Calculated properties

| Compound | Symmetry | System | Theory | Remark | Conduction-band effective mass [m_0] |
|---|---|---|---|---|---|
| LiTiPtGa | F-43m | - | TASK | - | 0.72 |
| triclinic PCl2 | P-1, triclinic | - | r2SCAN+D3(BJ) | - | 1.23 |
| CdHfSiO5 | C2/c | - | HSE06 | - | 0.44 |
| rhombohedral CBrAs | R3m, rhombohedral | - | LDA | - | 0.77 |
| triclinic C4H8N10O8 | P-1, triclinic | under 2 GPa pressure | rVV10 | doubtful | 4.22 |
| monoclinic Si2H8N2 | P2_1/c, monoclinic | - | MS-PBEl | - | 0.70 |
| monoclinic Sr2BiTaO6 | C2/m, monoclinic | lattice fixed to that of Ba2BiTaO6 | SCAN | - | 0.49 |
| monoclinic Pb3ZrTiSnO9 | Cm, monoclinic | ε_biax = -0.5% in the (010) plane | PBEsol | - | 0.35 |
| monoclinic C6N6O3 | P2_1, monoclinic | +2.25% (001) biaxial strain, out-of-plane dimension fixed | r2SCAN+rVV10 | - | 2.65 |
| orthorhombic PSF3 (trifluorophosphine sulfide) | Pmn2_1, orthorhombic | under 8 GPa pressure | rev-vdW-DF2 | - | 0.65 |
| MgGeS3 | Pnma | - | SG4 | - | 0.40 |
| monoclinic In3GaAl2As6 | Cm, monoclinic | - | r²SCAN | - | 0.06 |
| monoclinic C8H18N4O6 | P2_1/c, monoclinic | under 2 GPa pressure | rVV10 | doubtful | 4.14 |
| tetragonal C5H5NO | P4_12_12, tetragonal | under 2 GPa pressure | r2SCAN+D3(BJ) | doubtful | 2.67 |
| KGaPbS4 | I-4 | - | SCAN | - | 0.76 |
| monoclinic SbS2 | C2/m, monoclinic | - | TASK | - | 0.68 |